DFT results

When InAlN2 [P3m1] (+2% biaxial strain in the (10-10) plane) is calculated with PBEsol, the strain energy per atom is 9.759 meV per atom and the half-trace of the in-plane stress tensor (compression negative) is 6.039 GPa.

When rutile MgF2 [P42/mnm] (-1% biaxial strain in the (001) plane) is calculated with SevenNet-0 (machine-learned potential), the strain energy per atom is 1.181 meV per atom and the half-trace of the in-plane stress tensor (compression negative) is -1.712 GPa.

When ordered W0.75Mo0.25Se2 [P-6m2] (uniaxially strained by +0.75% along [1-100]) is calculated with rev-vdW-DF2, the strain energy per atom is 0.628 meV per atom and the uniaxial tensile stress (negative in compression) is 1.337 GPa.

We ran PBE on HgTe [F-43m] (-1.6% uniaxial strain along [110]) and found that its strain energy per atom is 1.025 meV per atom and its uniaxial tensile stress (negative in compression) is -0.571 GPa.

We ran r²SCAN on ordered TiSi0.5Ge0.5O4 [Immm] ((001) biaxial strain, ε_∥ = +1.5%, ε_⊥ = 0) (remark: doubtful) and found that its strain energy per atom is 9.694 meV per atom.

When ordered Ge0.25Si0.75O2 [C2/m] (uniaxially strained by -1% along [001]) is calculated with rigid-ion Morse (force field), the strain energy per atom is 0.964 meV per atom and the uniaxial tensile stress (negative in compression) is -3.639 GPa.

When HfZr2Nb2N5 [R3m] (+1.6% (0001) biaxial strain) is calculated with PBE (remark: doubtful), the strain energy per atom is 7.393 meV per atom.

We ran GFN1-xTB (tight binding) on InN (+1.6% (0001) biaxial strain) and found that its strain energy per atom is 3.623 meV per atom and its half-trace of the in-plane stress tensor (compression negative) is 2.044 GPa.

When Ga2PAs [P-4m2] (+0.75% shear strain between [110] and [001]) is calculated with GFN1-xTB (tight binding), the strain energy per atom is 0.165 meV per atom and the shear stress is 0.312 GPa.

When FeNiB2 [Pmn21] (-2% biaxial strain in the (001) plane) is calculated with LDA, the strain energy per atom is 10.56 meV per atom and the half-trace of the in-plane stress tensor (compression negative) is -11.55 GPa.

When ordered Sn0.2Si0.8C [I-4m2] (+1.5% (001) biaxial strain) is calculated with PBE, the strain energy per atom is 5.774 meV per atom and the half-trace of the in-plane stress tensor (compression negative) is 5.307 GPa.

We ran r²SCAN on TaAs [I41md] (-3% biaxial strain in the (110) plane) and found that its strain energy per atom is 45.62 meV per atom and its half-trace of the in-plane stress tensor (compression negative) is -14.87 GPa.